{"formula": "amorphous InGaZnO4 (cooled at 270 K/ps)", "case": "O atom (neighbours Ga at 1.83 Å (which has 4 O), Ga at 1.87 Å (4 O), In at 2.16 Å (5 O); 2.41 Å from the defect) at an O vacancy (charge +2; the missing O was bonded to 3 In and 1 Ga; nearest metals In at 2.2 Å, In at 2.3 Å, Ga at 2.3 Å, In at 2.7 Å and In at 3.4 Å), 1 eV broadening, energy scale calibrated to ZnO's measured peak", "xc": "LAK with a full core hole on r²SCAN geometries", "remark": "such values missed their lab check; a learned potential made the glass; the structure isn't a minimum in HSE06", "photon energy at which the O K-edge absorption cross section first reaches 0.25 Mb [eV]": 532.65, "centroid energy of the O K-edge absorption spectrum between 528 and 548 eV [eV]": 538.22, "O K-edge XAS peak position (1st of 2 peaks) [eV]": 534.7, "position of the 2nd of 2 oxygen K-edge absorption peaks [eV]": 543.2}